First-principles data

## VSn$_{2}$S$_{2}$Se$_{4}$ [Cm, no. 8], freestanding sheet, 1 layer
r²SCAN+D3(BJ) results
calculated energy gap: 0.00 eV

## Ti6PtAu [Pm-3]
MS0 results
average DOS within approximately ±0.4 eV of the Fermi level: 1.097 states/eV per atom

## Ca$_{3}$Mg$_{2}$Ga$_{4}$ [C2/m, no. 12]
HSE06 results
average DOS within approximately ±0.2 eV of the Fermi level: 0.357 states/eV per atom

## SrYAgSe$_{3}$ [P2$_{1}$/m, no. 11], neutral Ag-on-Sr antisite defect (Ag$_\text{Sr}$), 24-atom cell, from the pure elements
LDA results
remark: doubtful: it includes the strain energy of another functional's geometry
ΔE$_{f}$: 5.31 eV

## ordered HfPtS$_{1.5}$Se$_{2.5}$ [Cm, no. 8], freestanding sheet, 2 layers
r²SCAN+D3(BJ) results
energy of cleavage: 0.42 J m⁻²

## Ni3In2 [P63/mmc], (10-10) surface, 9.0 Å film
r²SCAN+rVV10 results
vacuum work function: 4.37 eV

## La2RuIr3 [P63/mmc]
PET-OMat-S (machine-learned potential) results
compression modulus: 159 GPa

## barium tungstate [P2$_{1}$/m, no. 11]
PBEsol results
E$_{f}$: -2.65 eV per atom
experimental value: BaWO4 (I41/a): formation enthalpy = -402 kcal/mol, or -2.91 eV/atom (298 K)

## CaCuO2 [Cmmm], (110) surface, 8.1 Å film
HISS results
remark: doubtful
vacuum work function: 6.74 eV

## CuSn2Sb3 [Cc]
HSE06 results
average DOS within approximately ±0.4 eV of the Fermi level: 0.053 states/eV per atom

## SrGeSe$_{3}$(001) surface [C2/m, no. 12], 4.7 Å film
PBEsol results
surface energy γ: 0.17 J m⁻²

## Mg$_{3}$Pb$_{4}$S$_{3}$Se$_{4}$ [R3m, no. 160]
AM05 results
E$_{f}$: -0.80 eV per atom

## ordered In$_{0.375}$Ga$_{0.625}$As [R3m, no. 160], neutral As monovacancy (V$_\text{As}$) (site 3 of 8), 48-atom cell, from the pure elements
PBEsol results
remark: doubtful: the cells may differ in a second way, such as a distortion that only some of them made, so their differences needn't come from the stated change
ΔE$_{f}$: 3.03 eV

## TaPt2Si3 [Pmc21]
PBEsol results
remark: without LO-TO splitting
highest Γ-point phonon frequency: 428 cm^-1

## HfTaV$_{2}$S$_{8}$ [P2/m, no. 10], freestanding sheet, 2 layers
rev-vdW-DF2 results
magnetic moment: 0.20 Bohr magnetons per atom

## Nb$_{2}$Mo$_{3}$Se$_{10}$, W dopant on a Nb site (W$_\text{Nb}$) (site 2 of 2) in a sheet, 1 in 4
PBEsol results
lattice parameter along the a axis: 3.315 Å
unit-cell parameter b: 14.43 Å
z$_{max}$ − z$_{min}$ of the atomic positions: 3.437 Å
mean distance between the dopant and its 6 nearest neighbours: 2.527 Å
relative variation of the area per atom: -1.040 %